Computed values

Task: estimate the DFT-r2SCAN result for non-crystalline Al2O3-ZrO2 (37 mol% Al2O3, balance ZrO2) (remark: a learned potential made the glass).
Answer: zero-frequency dielectric constant 16.7

Task: estimate the DFT-r2SCAN result for non-crystalline Al2O3-doped HfO2 (7 mol% Al2O3) (remark: a learned potential made the glass).
Answer: zero-frequency dielectric constant 17.0

Task: estimate the DFT-r2SCAN result for amorphous In61Zn39 oxide (remark: a learned potential made the glass).
Answer: zero-frequency dielectric constant 14.2

Task: estimate the DFT-r2SCAN result for non-crystalline BaO-doped GeO2 (23 mol% BaO) (remark: a learned potential made the glass).
Answer: zero-frequency dielectric constant 9.50

Q: What does DFT-r2SCAN give for amorphous Si51Al38La11 oxynitride with 41% N (remark: a learned potential made the glass)?
A: The zero-frequency dielectric constant is 10.7.

Q: What does DFT-r2SCAN give for amorphous In46Ga27Zn27 oxide (remark: a learned potential made the glass)?
A: The zero-frequency dielectric constant is 14.0.

Task: estimate the DFT-r2SCAN result for non-crystalline SiO2-La2O3 (25 mol% La2O3, balance SiO2) (remark: a learned potential made the glass).
Answer: zero-frequency dielectric constant 12.4

Q: What does DFT-r2SCAN give for non-crystalline Al0.41Hf0.36Zr0.23OxNy (N/(N+O) = 0.38) (remark: a learned potential made the glass)?
A: The zero-frequency dielectric constant is 19.9.

Q: What does DFT-r2SCAN give for amorphous Ge18Si16Sn6Te60 (remark: a learned potential made the glass)?
A: The zero-frequency dielectric constant is 17.6.

Task: estimate the DFT-r2SCAN result for amorphous Al53Si40B7 oxynitride with 13% N (remark: a learned potential made the glass).
Answer: zero-frequency dielectric constant 6.76

Q: What does DFT-r2SCAN give for amorphous As31Sb15Se54 (remark: a learned potential made the glass)?
A: The zero-frequency dielectric constant is 15.9.

Q: What does DFT-r2SCAN give for non-crystalline SiOxNy (N/(N+O) = 0.37) (remark: a learned potential made the glass)?
A: The zero-frequency dielectric constant is 5.67.

Task: estimate the DFT-r2SCAN result for non-crystalline ZnO-SiO2-SnO2-In2O3 (31.2 mol% SiO2, 23.7 mol% SnO2 and 7.5 mol% In2O3, balance ZnO) (remark: a learned potential made the glass).
Answer: zero-frequency dielectric constant 10.9

Task: estimate the DFT-r2SCAN result for non-crystalline TiO2-Ta2O5 (29 mol% Ta2O5, balance TiO2) (remark: a learned potential made the glass).
Answer: zero-frequency dielectric constant 21.8

Q: What does DFT-r2SCAN give for amorphous Si60Mg40 oxynitride with 46% N (remark: a learned potential made the glass)?
A: The zero-frequency dielectric constant is 8.53.

Q: What does DFT-r2SCAN give for non-crystalline Si0.74Mg0.18B0.08OxNy (N/(N+O) = 0.15) (remark: a learned potential made the glass)?
A: The zero-frequency dielectric constant is 5.89.

Q: What does DFT-r2SCAN give for non-crystalline B2O3-SiO2-MgO (29.2 mol% SiO2 and 24.8 mol% MgO, balance B2O3) (remark: a learned potential made the glass)?
A: The zero-frequency dielectric constant is 4.44.

Q: What does DFT-r2SCAN give for non-crystalline Y2O3-doped HfO2 (11.7 mol% Y2O3) (remark: a learned potential made the glass)?
A: The zero-frequency dielectric constant is 19.4.

Task: estimate the DFT-r2SCAN result for amorphous In61Sn17Zn14Ge8 oxide (remark: a learned potential made the glass).
Answer: zero-frequency dielectric constant 16.6

Q: What does DFT-r2SCAN give for non-crystalline Se64Sb22Ge14 (remark: a learned potential made the glass)?
A: The zero-frequency dielectric constant is 15.2.

Task: estimate the DFT-r2SCAN result for non-crystalline Zr0.83Hf0.12Si0.05O2 (remark: a learned potential made the glass).
Answer: zero-frequency dielectric constant 23.8

Q: What does DFT-r2SCAN give for non-crystalline Zr0.53Mg0.47OxNy (N/(N+O) = 0.38) (remark: a learned potential made the glass)?
A: The zero-frequency dielectric constant is 22.1.

Task: estimate the DFT-r2SCAN result for non-crystalline Se59Ge22As13Te6 (remark: a learned potential made the glass).
Answer: zero-frequency dielectric constant 10.4

Q: What does DFT-r2SCAN give for non-crystalline SiO2-B2O3-Al2O3 (18.4 mol% B2O3 and 17.7 mol% Al2O3, balance SiO2) (remark: a learned potential made the glass)?
A: The zero-frequency dielectric constant is 4.46.